Simulation summary

Si(001) 2x1 (rest of the surface covered with H), reaction SiH2Br2(g) → SiH2Br* + Br* (dissociative adsorption) at the two atoms of one dimer (bare Si and bare Si), simulation cell of area 2.36 nm²
functional: RPBE//r²SCAN+rVV10
remark: not checked against measurements
adsorption energy prior to reaction (negative values indicate binding): 0.04 eV
reaction energy ΔE_r with respect to the isolated reactants: -1.75 eV

α-cristobalite SiO2(101) surface with 4.9 single silanols/nm², etch step (*O)Si(OH)3 + H2O(g) → *OH + Si(OH)4(g) (H2O breaking the last Si-O back bond, with a neighbouring group of the surface as the proton's relay; once the site has reacted with 2 H2O), in-plane cell area of 1.63 nm²
functional: HSE06-D3(BJ)//r²SCAN+rVV10 with a ωB97M-V cluster correction
remark: not checked against measurements
pre-reaction adsorption energy (negative = favorable): -0.66 eV
overall reaction energy (isolated reactants to isolated products): 0.83 eV
ΔE (separated reactants → adsorbed products): -0.39 eV
desorption energy of the gas-phase product: 1.22 eV